DFT results

SiF2(OH)⁻ formation by electron attachment to gas-phase SiF3(OH) with loss of a neutral fluorine atom
functional: B2GP-PLYP-D3(BJ)//ωB97X-D3(BJ)
remark: not checked against measurements
thermochemical threshold at 0 K: 5.02 eV

the gas-phase dissociative electron attachment e⁻ + GeH2(CF3) → GeH2⁻ + CF3
functional: B2GP-PLYP-D3(BJ)//ωB97X-D3(BJ)
remark: not checked against measurements
thermochemical threshold at 0 K: 1.06 eV